{"formula": "K2AgCoH6", "sg": "P-3m1, trigonal", "case": "(11-20) surface plane, film thickness 11.2 Å", "xc": "optB88-vdW", "ionization potential [eV]": 3.49}
{"formula": "Zr6C2O", "sg": "Pnnm", "case": "(010) surface, 5.6 Å film", "xc": "HSE", "work function [eV]": 2.95}
{"formula": "Ta3N5", "sg": "Cmcm", "case": "V substituting for Ta (site 2 of 2), 1 in 18", "xc": "r2SCAN+rVV10", "substitution energy [eV]": 1.62}
{"formula": "PtAg3", "case": "(11-20) film, about 8 Å thick ({110} on the underlying cubic axes), with Cu for the outermost Ag", "xc": "HSEsol", "remark": "doubtful", "density of states within about 0.2 eV of the Fermi level [states/eV per atom]": 0.260}
{"formula": "HfZr3Pt4Ga2Bi2", "sg": "C2", "xc": "HSE", "hole mass (harmonic mean over directions) [m_e]": 0.405, "energy of mixing from Zr2Pt2GaBi and Hf2Pt2GaBi in the I-42d structure [meV/atom]": -0.378}
{"formula": "CaMg5La4", "sg": "P4/mmm, tetragonal", "xc": "SevenNet-l3i5 (machine-learned potential)", "remark": "without LO-TO splitting", "top optical phonon [cm⁻¹]": 168}
{"formula": "Nb4B2SnAs", "sg": "P-6m2", "case": "(11-20) surface, 6.6 Å film", "xc": "r2SCAN+SOC", "work function [eV]": 4.02}
{"formula": "CoI2O6", "sg": "P21, monoclinic", "xc": "PET-OMat-S (machine-learned potential)", "volume [Å³ per atom]": 15.5}
{"formula": "TaIr", "sg": "Pmma, orthorhombic", "case": "vanadium substituting for iridium (site 1 of 2), substituted fraction x = 1/12", "xc": "r2SCAN+SOC", "density of states within about 0.4 eV of the Fermi level [states/eV per atom]": 0.758}
{"formula": "Fe5Al6", "sg": "C2/m, monoclinic", "case": "Ni_Fe defect (8-fold site), substituted fraction x = 1/15", "xc": "GGA-PBEsol", "density of states within about 0.4 eV of the Fermi level [states/eV per atom]": 0.905, "spin polarisation near the Fermi level [%]": -43.69, "net spin moment of the cell [μB]": 9.637, "largest spin moment on one atom [μB]": 1.652}
{"formula": "Ta2NiS4", "sg": "P-3m1, trigonal", "xc": "PBEsol+DMFT", "largest lasting moment of a d shell in the paramagnet [μB]": 0.460, "largest instantaneous moment of a d shell [μB]": 1.042, "mass enhancement of the quasiparticles": 1.823}
{"formula": "Ti2Pd", "case": "(101)-oriented film, approx. thickness 12 Å, Hf instead of the outermost Ti", "xc": "HISS", "calculated band gap [eV]": 0.00}
{"formula": "Hf4Pd4Te15Cl", "sg": "P3m1", "xc": "r2SCAN+rVV10", "lattice constant a [Å]": 7.932, "lattice constant c [Å]": 12.38}
{"formula": "LaScIn", "sg": "P4/nmm", "case": "(100) surface, 9.4 Å film", "xc": "GGA-PBEsol", "remark": "doubtful: the cells may differ in a second way, such as a distortion that only some of them made, so their differences needn't come from the stated change", "density of states within about 0.2 eV of the Fermi level [states/eV per atom]": 1.466}
{"formula": "Sc4P3S", "sg": "Cmmm, orthorhombic", "xc": "GGA-PBEsol", "volume [Å³ per atom]": 17.8}
{"formula": "ordered Zr0.5Ti0.5SnS4", "sg": "P2/m, monoclinic", "xc": "rVV10", "density of states within about 0.4 eV of the Fermi level [states/eV per atom]": 0.212}
{"formula": "HfTaNb", "sg": "I4mm, tetragonal", "case": "(1 0 0) surface plane, film thickness 8.4 Å", "xc": "WC", "work function [eV]": 3.64}
{"formula": "Ti6IrPd", "sg": "Pm-3, cubic", "case": "neutral V_Pd defect, 32-atom host supercell", "xc": "HSE12s", "density of states within about 0.4 eV of the Fermi level [states/eV per atom]": 0.998}
{"formula": "Zr6O3N", "sg": "R3, rhombohedral", "xc": "BLYP", "remark": "doubtful: it includes the strain energy of another functional's geometry", "energy of mixing from Zr3O2 and Zr3N2 in the R-3c structure [meV/atom]": -9.381}
{"formula": "MnCoPtAl", "sg": "F-43m, cubic", "xc": "LDA (VWN)", "net moment [μB per atom]": 1.24}
{"formula": "Sc3GeTe2", "sg": "Fddd, orthorhombic", "case": "(0 0 1) surface plane, film thickness 18.0 Å", "xc": "r²SCAN", "work function [eV]": 3.70}
{"formula": "SrAgZn2In", "sg": "C2, monoclinic", "case": "Li_Ag defect, substituted fraction x = 1/5", "xc": "GGA-PBEsol", "density of states within about 0.4 eV of the Fermi level [states/eV per atom]": 0.500}
{"formula": "Mg2NiGa8", "sg": "Cmmm, orthorhombic", "case": "Pb_Ga defect (site 2 of 3), substituted fraction x = 1/24", "xc": "r2SCAN+SOC", "remark": "doubtful: it includes the strain energy of another functional's geometry", "substitution energy [eV]": 0.76}
{"formula": "ScInS2", "sg": "P63/mmc, hexagonal", "case": "Te_S defect, substituted fraction x = 1/16", "xc": "r2SCAN+D3(BJ)", "remark": "doubtful: the cells may differ in a second way, such as a distortion that only some of them made, so their differences needn't come from the stated change", "calculated widest gap near the Fermi level [eV]": 0.929, "calculated gap between filled and empty levels [eV]": 0.929}